Computed values

| formula | functional | remark | result |
|---|---|---|---|
| single Cr atom adsorbed on clean NiAl(110) | transition-state theory on rev-vdW-DF2 with r2SCAN+rVV10's prefactor | the same calculation in r2SCAN+rVV10 missed its lab check on barriers | single-path hopping rate in the most favourable direction at 25 °C 3.9e+07 s⁻¹; single-path hopping rate in the most favourable direction at 100 °C 3.8e+08 s⁻¹; single-path hopping rate in the most favourable direction at 250 °C 5.2e+09 s⁻¹; single-path hopping rate in the most favourable direction at 400 °C 2.2e+10 s⁻¹ |
| Nb_1 on Pt(100) | transition-state theory on r2SCAN+rVV10 | this method missed its lab check on barriers; the adatom is metastable, as it's lower once it enters or rearranges the surface | single-path hopping rate in the most favourable direction at 25 °C 2.4e-20 s⁻¹; single-path hopping rate in the most favourable direction at 100 °C 7e-14 s⁻¹; single-path hopping rate in the most favourable direction at 250 °C 1.6e-06 s⁻¹; single-path hopping rate in the most favourable direction at 400 °C 0.020 s⁻¹ |
| a single Ni adatom on monolayer 1T-SnS2 | transition-state theory on PBEsol with r2SCAN+rVV10's prefactor | the same calculation in r2SCAN+rVV10 missed its lab check on barriers | single-path hopping rate in the most favourable direction at 25 °C 4.2e-12 s⁻¹; single-path hopping rate in the most favourable direction at 100 °C 3.4e-07 s⁻¹; single-path hopping rate in the most favourable direction at 250 °C 0.13 s⁻¹; single-path hopping rate in the most favourable direction at 400 °C 170 s⁻¹ |
| Os_1 on W(100) | transition-state theory on PBEsol with r2SCAN+rVV10's prefactor | the same calculation in r2SCAN+rVV10 missed its lab check on barriers | single-path hopping rate in the most favourable direction at 25 °C 1.8e-22 s⁻¹; single-path hopping rate in the most favourable direction at 100 °C 1.2e-15 s⁻¹; single-path hopping rate in the most favourable direction at 250 °C 7.7e-08 s⁻¹; single-path hopping rate in the most favourable direction at 400 °C 0.0016 s⁻¹ |
| Si_1 on Ag(100) | transition-state theory on RPBE with r2SCAN+rVV10's prefactor | the same calculation in r2SCAN+rVV10 missed its lab check on barriers | single-path hopping rate in the most favourable direction at 25 °C 0.026 s⁻¹; single-path hopping rate in the most favourable direction at 100 °C 19 s⁻¹; single-path hopping rate in the most favourable direction at 250 °C 37000 s⁻¹; single-path hopping rate in the most favourable direction at 400 °C 2.5e+06 s⁻¹ |
| single Hf adatom on monolayer MoTe2 | transition-state theory on rev-vdW-DF2 with r2SCAN+rVV10's prefactor | the same calculation in r2SCAN+rVV10 missed its lab check on barriers; the adatom is metastable, as it's lower once it enters or rearranges the surface; assumes that the spin changes freely along the path | single-path hopping rate in the most favourable direction at 25 °C 36 s⁻¹; single-path hopping rate in the most favourable direction at 100 °C 5700 s⁻¹; single-path hopping rate in the most favourable direction at 250 °C 1.8e+06 s⁻¹; single-path hopping rate in the most favourable direction at 400 °C 4.5e+07 s⁻¹ |
| isolated Sb atom on F–Si(111) with one F bonded to every outermost Si atom | transition-state theory on PBEsol | the same calculation in r2SCAN+rVV10 missed its lab check on barriers; the adatom is metastable, as it's lower once it enters or rearranges the surface; an idealized termination; the prefactor is assumed, and may be tenfold off; only a scale, as the barrier is under 3 kT | single-path hopping rate in the most favourable direction at 25 °C 4.7e+12 s⁻¹; single-path hopping rate in the most favourable direction at 100 °C 6.3e+12 s⁻¹; single-path hopping rate in the most favourable direction at 250 °C 9.3e+12 s⁻¹; single-path hopping rate in the most favourable direction at 400 °C 1.2e+13 s⁻¹ |
| a single Y adatom on θ-TaN(0001), with a full layer of NH in the places of the next N | transition-state theory on rev-vdW-DF2 | the same calculation in r2SCAN+rVV10 missed its lab check on barriers; it has partly or wholly broken a bond of the surface; an idealized termination; the prefactor is assumed, and may be tenfold off | single-path hopping rate in the most favourable direction at 25 °C 1.8e-11 s⁻¹; single-path hopping rate in the most favourable direction at 100 °C 1.2e-06 s⁻¹; single-path hopping rate in the most favourable direction at 250 °C 0.41 s⁻¹; single-path hopping rate in the most favourable direction at 400 °C 520 s⁻¹ |
| adsorbed Ni monomer on compressively strained Ta(110) (1.5%, biaxial) | transition-state theory on r2SCAN+rVV10 | not checked against measurements | single-path hopping rate in the most favourable direction at 25 °C 22000 s⁻¹; single-path hopping rate in the most favourable direction at 100 °C 870000 s⁻¹; single-path hopping rate in the most favourable direction at 250 °C 5.6e+07 s⁻¹; single-path hopping rate in the most favourable direction at 400 °C 5.7e+08 s⁻¹ |
| single Ga atom adsorbed on clean InAs(110) | transition-state theory on PBEsol with r2SCAN+rVV10's prefactor | the same calculation in r2SCAN+rVV10 missed its lab check on barriers | single-path hopping rate in the most favourable direction at 25 °C 790000 s⁻¹; single-path hopping rate in the most favourable direction at 100 °C 1.5e+07 s⁻¹; single-path hopping rate in the most favourable direction at 250 °C 4.2e+08 s⁻¹; single-path hopping rate in the most favourable direction at 400 °C 2.7e+09 s⁻¹ |
| B_1 on Ru(10-10) | transition-state theory on PBEsol | the same calculation in r2SCAN+rVV10 missed its lab check on barriers | single-path hopping rate in the most favourable direction at 25 °C 0.14 s⁻¹; single-path hopping rate in the most favourable direction at 100 °C 82 s⁻¹; single-path hopping rate in the most favourable direction at 250 °C 120000 s⁻¹; single-path hopping rate in the most favourable direction at 400 °C 6.8e+06 s⁻¹ |
| single Al adatom on graphene under 3% of biaxial tension | transition-state theory on r2SCAN+rVV10 | this method missed its lab check on barriers | single-path hopping rate in the most favourable direction at 25 °C 3.9e+10 s⁻¹; single-path hopping rate in the most favourable direction at 100 °C 8.6e+10 s⁻¹ |
| Cr_1 on Au(111) | transition-state theory on PBEsol with r2SCAN+rVV10's prefactor | the same calculation in r2SCAN+rVV10 missed its lab check on barriers; only a scale, as the barrier is under 3 kT | single-path hopping rate in the most favourable direction at 25 °C 1.1e+11 s⁻¹; single-path hopping rate in the most favourable direction at 100 °C 2e+11 s⁻¹; single-path hopping rate in the most favourable direction at 250 °C 4e+11 s⁻¹; single-path hopping rate in the most favourable direction at 400 °C 5.8e+11 s⁻¹ |
| a single Zn adatom on Pd(100) | transition-state theory on PBEsol | the same calculation in r2SCAN+rVV10 missed its lab check on barriers | single-path hopping rate in the most favourable direction at 25 °C 0.30 s⁻¹; single-path hopping rate in the most favourable direction at 100 °C 130 s⁻¹; single-path hopping rate in the most favourable direction at 250 °C 140000 s⁻¹; single-path hopping rate in the most favourable direction at 400 °C 6.5e+06 s⁻¹ |
| a single Mn adatom on Cu(111) under 1.5% of biaxial tension | transition-state theory on PBEsol with r2SCAN+rVV10's prefactor | not checked against measurements; only a scale, as the barrier is under 3 kT | single-path hopping rate in the most favourable direction at 25 °C 4.6e+11 s⁻¹; single-path hopping rate in the most favourable direction at 100 °C 5.9e+11 s⁻¹; single-path hopping rate in the most favourable direction at 250 °C 7.8e+11 s⁻¹; single-path hopping rate in the most favourable direction at 400 °C 9.2e+11 s⁻¹ |
| single nickel adatom on Ni(111) under a 3% biaxial compressive strain | transition-state theory on RPBE | not checked against measurements | single-path hopping rate in the most favourable direction at 25 °C 9.8e+10 s⁻¹ |